When Pt5Zn4Al intermetallic [#123] is calculated with DFT (r2SCAN), the colour CIELAB (L*) is 79, the colour CIELAB (a*) is 1, the colour CIELAB (b*) is 7 and the colour CIELAB (C*) is 8.
We ran DFT (r2SCAN) on Fe4Pt5Al [P4/mmm] and found that its colour CIELAB (L*) is 81, its colour CIELAB (a*) is -2, its colour CIELAB (b*) is 3 and its colour CIELAB (C*) is 4.
We ran DFT (r2SCAN) on Zr3Pd12Ag intermetallic [#123] and found that its colour CIELAB (L*) is 84, its colour CIELAB (a*) is -4, its colour CIELAB (b*) is 1 and its colour CIELAB (C*) is 4.
We ran DFT (r2SCAN) on the vanadium gallium carbide V2GaC [#194] and found that its colour CIELAB (L*) is 76, its colour CIELAB (a*) is -2, its colour CIELAB (b*) is -1 and its colour CIELAB (C*) is 2.
We ran DFT (r2SCAN) on ScPdSn2 intermetallic [#139] and found that its colour CIELAB (L*) is 84, its colour CIELAB (a*) is 3, its colour CIELAB (b*) is 4 and its colour CIELAB (C*) is 5.
We ran DFT (r2SCAN) on the ruthenium gallium germanide Ru5GaGe4 [#123] and found that its colour CIELAB (L*) is 73, its colour CIELAB (a*) is -1, its colour CIELAB (b*) is -7 and its colour CIELAB (C*) is 7.
We ran DFT (r2SCAN) on NbPd14Zn intermetallic [#123] and found that its colour CIELAB (L*) is 86, its colour CIELAB (a*) is 0.00, its colour CIELAB (b*) is 3 and its colour CIELAB (C*) is 3.
When ordered YAlGe0.5Si0.5 [#38] is calculated with DFT (r2SCAN), the colour CIELAB (L*) is 77, the colour CIELAB (a*) is 2, the colour CIELAB (b*) is -2 and the colour CIELAB (C*) is 2.